Calculated properties

| Crystal | Functional | Remark | Thermodynamic threshold energy at 0 K [eV] |
|---|---|---|---|
| gas-phase dissociative electron attachment e⁻ + InMe2(OCH2CF3) → InMe2 + OCH2CF3⁻ | r2SCAN-D4//ωB97X-D3(BJ) | not checked against measurements | 1.14 |
| OH⁺ + TaF3 + 2e⁻ fragmentation channel of gas-phase TaF3(OH) under electron impact | PBE0-D3(BJ)//ωB97X-D3(BJ) | not checked against measurements | 17.70 |
| dipolar dissociation (DD) channel e + MoH2Cl2 → Cl⁻ + [MoH2Cl]⁺ + e (gas phase, rearranged cation) | r2SCAN-D4//ωB97X-D3(BJ) | not checked against measurements | 8.74 |
| gas-phase dissociative electron attachment e⁻ + SnCl2(NMe2) → SnCl(NMe2) + Cl⁻ | r2SCAN-D4//ωB97X-D3(BJ) | not checked against measurements | -1.14 |
| dissociative ionization of gas-phase MoOCl4 by electron impact to give MoCl4⁺ + O + 2e⁻ | r2SCAN-D4//ωB97X-D3(BJ) | not checked against measurements | 13.59 |
| the gas-phase dissociative electron attachment e⁻ + GaMe2(OPh) → GaMe2 + OPh⁻ | B2GP-PLYP-D3(BJ)//ωB97X-D3(BJ) | not checked against measurements | 1.33 |
| dissociative ionization of gas-phase ReI2 by electron impact to give ReI⁺ + I + 2e⁻ | r2SCAN-D4//ωB97X-D3(BJ) | not checked against measurements | 10.92 |
| the gas-phase dissociative ionization e⁻ + TiClBr → TiBr⁺ + Cl + 2 e⁻ | CCSD(T)//ωB97X-D3(BJ) | not checked against measurements | 12.13 |